| Formula | Space group | Method | Energy of formation [eV/atom] | experiment |
|---|---|---|---|---|
| HfTa2B7 | No. 2 | r²SCAN | -0.8 | - |
| PaNiP | No. 194 | r²SCAN | -1.2 | - |
| Lu(OH)3·H2O | No. 1 | r²SCAN+D4 | -1.7 | - |
| CsP2N3F2 | No. 157 | r²SCAN+rVV10 | -1.6 | - |
| Rb2TiSiO5 | No. 8 | r²SCAN | -2.8 | - |
| Mn2NiAl2 | No. 139 | r²SCAN | -0.4 | - |
| GdI2Cl | No. 12 | r²SCAN+rVV10 | -1.9 | - |
| Ti4H3 | No. 221 | PBE | -0.3 | - |
| BaMg | No. 221 | r²SCAN | -0.1 | - |
| LiInSn2 | P43212 | r²SCAN | 0.0 | - |
| rock-salt SrO | Fm-3m | PBE | -2.7 | formation enthalpy = -592 kJ/mol (298 K) |
| FeAl2I8 | No. 12 | r²SCAN+U+rVV10 | -0.7 | - |
| LiCuVF7 | No. 2 | r²SCAN+U | -2.7 | - |
| Ag2PbCu2Pd2O8 | Fmmm | r²SCAN | -0.6 | - |
| LiRh2Tl | No. 225 | r²SCAN | -0.1 | - |
| CrFe2GaGe2 | No. 65 | r²SCAN | 0.0 | - |
| HfCoH6 | No. 216 | r²SCAN | -0.3 | - |
| AgCrF5 | C2/c | r²SCAN | -2.3 | - |
| BeMnO3 | R-3c | PBE | -2.0 | - |
| BaCuScSe3 | C2/m | HSEsol | -1.6 | - |
| Mg3WO6 | R3 | r²SCAN | -2.8 | - |
| ZrCuGe2 | No. 129 | r²SCAN+rVV10 | -0.5 | - |
| Y2Co3Ru3B4 | No. 10 | r²SCAN | -0.5 | - |
| CrFeB | No. 46 | PBE | -0.3 | - |